Computed values

LAK on r2SCAN geometries run on amorphous In-Ga-Zn oxide (In:Ga:Zn = 2:3:1), O atom (bonded to 2 Ga and 1 Zn; 3.03 Å from the defect) at interstitial H (charge -1; as H on metal; nearest metals Zn at 1.7 Å, Zn at 2.0 Å, In at 2.4 Å, In at 2.8 Å and Ga at 3.6 Å) (remark: such values missed their lab check; a learned potential made the glass; usually not the lowest form at this charge; includes a lasting rearrangement of the glass) finished: ¹⁷O QCC (C_Q) = 4.13 MHz
HSE06 ΔSCF on r2SCAN geometries run on amorphous InGaO_x (In/Ga = 1/5), Ga atom (with a share of the trapped electrons; neighbours O at 1.89, 1.91 and 1.92 Å; nearest metal Ga at 2.44 Å; 4.76 Å from the defect) at interstitial H (charge -1; as a hydroxyl; nearest metals Ga at 2.2 Å, In at 2.6 Å, Ga at 2.8 Å, Ga at 2.8 Å and Ga at 3.1 Å) (remark: not checked against measurements; a learned potential made the glass; metals trap two of the electrons, and in HSE06 such forms are almost never as stable as charge +1; includes a lasting rearrangement of the glass; without the cell's charged background, about 0.2 eV higher per unit of positive charge) finished: Ga 2p core-level binding energy shift relative to the Ga average in the defect-free film = -0.86 eV